NiWTe (P3m1, #156) | HSE (remark: doubtful: it includes the strain energy of another functional's geometry) | formation enthalpy: 0.74 eV/atom